cubic lead metasilicate in Pm-3m, +6.75% [001]/[110] shear strain; LDA; strain energy per atom: 31.44 meV atom⁻¹; shear component of the stress tensor: 15.09 GPa
rhombohedral lithium aluminum telluride in R-3m; SevenNet-l3i5 (machine-learned potential); atomic volume: 25 A^3/atom
orthorhombic ordered Ba0.5Ca0.5TiO3 in Imm2, ε_biax = +1% in the (001) plane; GGA-PBEsol; electron band mass: 1.47 m_e
tetragonal ordered Zr0.25Ti0.75O2 in P-4m2, P = 4 GPa; GGA-PBE (remark: doubtful); harmonic mean of the directional hole effective masses: 2.422 m_e
cubic platinum silicide in P2_13; GGA-PBE; density of states N(E) averaged over approximately EF ± 0.2 eV: 0.220 states/eV per atom
cubic CoNi3Si8 in Pm-3m; MACE-MPA-0 (machine-learned potential); atomic volume: 13 A^3/atom
α-PbO in P4/nmm; SevenNet-l3i5 (machine-learned potential) (remark: doubtful: it includes the strain energy of another functional's geometry); heat of formation: -1.1 eV atom⁻¹; vs experimental value: formation enthalpy -218.99 kJ/mol (red, 298 K)
monoclinic ordered ZnS0.5Se0.5 in Cm, +3.6% [001]/[010] shear strain; GGA-PBEsol (remark: doubtful: the differences between the cells may be largely numerical noise or rounding); electron band mass: 0.13 m_e
body-centered cubic niobium, ε_biax = +0.75% in the (001) plane; GGA-PBEsol; mass per unit volume: 8.764 g/cm3; ⟨dNN⟩: 2.839 Å; minimum distance from Nb to its nearest neighbors: 2.839 Å; longest Nb–neighbour distance in the first coordination sphere: 2.839 Å; strain perpendicular to the (001) plane: -0.804 %; vs experimental value: unstrained Nb (cubic, Im-3m): density 8.57 g/cm³ (298 K)
Gd2GeSi in Amm2; GGA-PBE; calculated energy band gap: 0.0 eV
Ni4CuIn5 in P4/m; SevenNet-0 (machine-learned potential); bulk modulus B: 122 GPa
β-diplatinum silicide, ε_biax = -1.2% in the (0001) plane; MACE-MPA-0 (machine-learned potential); strain energy per atom: 3.511 meV atom⁻¹; average in-plane stress (tensile positive): -3.185 GPa